DFT results

diamond cubic Si [Fd-3m], interstitial C next to interstitial N, charge -1, atom: C with 3 Si at 1.77 to 1.80 Å, part of the defect by PBEsol ΔSCF on r2SCAN geometries (remark: such values missed their lab check; one k-point can split like atoms by about 0.3 eV) -> C 1s XPS chemical shift vs. C on the Si site (q = 0) -3.01 eV
hydroxylated monoclinic ZrO2(-111), with 4.5 bridging OH per nm², O atom (in HO2; bonded to H and O, and to Zr of the surface; donating an H bond to O) of reacted H2O2 (split into HO2 (on Zr) and H (on O)), coverage 0.75 per nm² by PBEsol ΔSCF on r2SCAN+rVV10 geometries (remark: its lab check passed, but had no case like this; other products may be lower; less sure, as electrons probably drifted into a level that the hole pulls down) -> O 1s core-level binding energy (CLBE, from the surface's pre-adsorption vacuum level, aligned to one measured peak) 538.02 eV, O 1s binding energy shift relative to the substrate peak 3.19 eV